At the MACE-MPA-0 (machine-learned potential) level, a neutral N vacancy (next to 1 Al) in In4Al2N5As [Cm] (36-atom simulation cell, with respect to the elemental phases) shows a formation enthalpy of 1.7 eV. At the DFT (PBEsol) level, a neutral Ag vacancy in silver bismuth telluride AgBiTe2 [R-3m] (28-atom simulation cell, with respect to the elemental phases) shows a formation enthalpy of 0.1 eV. According to r2SCAN+D3(BJ), neutral Se on the Te site (site 2 of 4) in Hf4SSe3Te4 [Pm] (24-atom simulation cell, with respect to the elemental phases) has a formation enthalpy of -0.9 eV. According to r2SCAN+rVV10, a neutral native Ni interstitial in hafnium nickel selenide Hf6NiSe2 [P31m] (27-atom simulation cell, with respect to the elemental phases) (remark: doubtful: it includes the strain energy of another functional's geometry) has a formation enthalpy of 1.3 eV. At the SOGGA level, a neutral Zn vacancy in intermetallic Sc5Pd4Zn [P4/mmm] (40-atom simulation cell, with respect to the elemental phases) (remark: doubtful: it includes the strain energy of another functional's geometry) shows a formation enthalpy of 1.6 eV. According to MACE-MPA-0 (machine-learned potential), a neutral Si vacancy (site 1 of 7) in Ge5Si7C4 [P1] (32-atom simulation cell, with respect to the elemental phases) (remark: doubtful: a label or description may not fit the structure that was computed) has a formation enthalpy of -0.2 eV. At the DFT (PBEsol) level, neutral S on the Bi site in scandium thallium bismuth sulfide ScTl2BiS4 [P2/m] (32-atom simulation cell, with respect to the elemental phases) shows a formation enthalpy of 2.5 eV. At the vdW-DF level, a neutral Pt vacancy (site 2 of 5) in Pt7Ag5 [Pmm2] (36-atom cell, Pt-rich) (remark: doubtful: it includes the strain energy of another functional's geometry) shows a formation enthalpy of 0.5 eV. At the r2SCAN-L level, a neutral Si-on-Ni antisite in TaNiSi [Pnma] (24-atom cell, from the pure elements) (remark: doubtful: it includes the strain energy of another functional's geometry) shows a formation enthalpy of 1.5 eV. At the SevenNet-l3i5 (machine-learned potential) level, a neutral V vacancy (6-fold site) in V5GaGe2 [C2/c] (32-atom cell, from the pure elements) shows a formation enthalpy of 1.7 eV. At the r2SCAN+rVV10 level, a neutral Ni vacancy in titanium nickel silicide Ti3Ni2Si3 [Cmcm] (48-atom simulation cell, with respect to the elemental phases) shows a formation enthalpy of 1.9 eV. At the DFT-LDA level, a neutral Mg vacancy (next to 2 Ga and 10 Mg) in Mg14GaSn [P-6m2] (32-atom cell, from the pure elements) (remark: doubtful: it includes the strain energy of another functional's geometry) shows a formation enthalpy of 0.8 eV.